r²SCAN run on tetragonal Ta2RhSi2 [P4/mbm] finished: volume = 14.7 Å³/atom
PET-MAD-S 1.6 (machine-learned potential) run on rhombohedral KBiSeTe [R3m] finished: shear modulus (Hill average) = 16.36 GPa, Young's modulus (Hill average) = 41.29 GPa, elastic constant C11 = 53.92 GPa, elastic constant C12 = 15.75 GPa, elastic constant C13 = 19.52 GPa, elastic constant C33 = 42.92 GPa
SevenNet-0 (machine-learned potential) run on Y2Fe2Ga [Immm], on the lattice of Y2Ru2Ga finished: lowest optical phonon at the zone centre (negative if imaginary) = 83.82 cm⁻¹
SevenNet-l3i5 (machine-learned potential) run on tetragonal MgCeSn [I4/mmm] finished: elastic constant C11 = 81.85 GPa, elastic constant C12 = 52.13 GPa, elastic constant C13 = 35.61 GPa, elastic constant C33 = 91.98 GPa, elastic constant C44 = -1.47 GPa
HSE06 run on L12 MnNi3, biaxially strained by -1.6% in the (001) plane finished: net magnetic moment = 1.46 μB/atom; vs experiment: unstrained Ni0.75Mn0.25 (Pm-3m): saturation moment per atom 1.02 μB (atomically ordered)
r²SCAN+rVV10 run on orthorhombic Hf3V2In [Cmmm] finished: density of states within about 0.2 eV of the Fermi level = 0.499 states/eV per atom, spin polarisation near the Fermi level = -67.32 %, largest spin moment on one atom = 2.240 μB
vdW-DF-cx run on tetragonal WRuIr2 [P4/mmm] finished: volume = 14.3 Å³/atom
BLYP run on tetragonal AuO [P42/mmc] finished: density of states within about 0.2 eV of the Fermi level = 0.405 states/eV per atom, mean Fermi velocity = 3.921 10⁵ m/s
PBEsol run on MnNi2Al [Fm-3m] finished: volume = 11.6 Å³/atom
HSE06 run on HfZrGe [P4/nmm] finished: density of states within about 0.2 eV of the Fermi level = 0.554 states/eV per atom
LDA run on Fe6Al3VSi2 [Cmmm] finished: volume = 10.7 Å³/atom
PBEsol on HSE06 bands + spin-orbit coupling run on tetragonal Y2ScInN4 [I4/mmm], at a pressure of 6 GPa finished: hole mobility at 300 K (mean over directions) = 102.9 cm²/(V s), hole mobility at 300 K (in the basal plane) = 145.7 cm²/(V s), hole mobility at 300 K (along c) = 17.22 cm²/(V s)
r²SCAN run on cubic ScCdPd4 [F-43m] finished: volume = 17.0 Å³/atom
PET-MAD-S 1.6 (machine-learned potential) run on AlSb [F-43m], +1% uniaxial strain along [110] finished: lowest optical phonon at the zone centre (negative if imaginary) = 302.4 cm⁻¹, mean lattice thermal conductivity at 300 K = 50.34 W/(m K), mean lattice thermal conductivity at 300 K with a single isotope of each element = 51.97 W/(m K); vs experiment: unstrained AlSb (F-43m): thermal conductivity 0.6 W/(cm K), or 60 W/(m K) (298 K, lattice part)
rVV10 run on HfZrSnS6 [Cm] finished: calculated smallest direct gap = 1.035 eV
SevenNet-0 (machine-learned potential) run on NiCuSn4 [P4/mmm], +1.2% shear strain between [110] and [001] finished: lowest optical phonon at the zone centre (negative if imaginary) = 35.04 cm⁻¹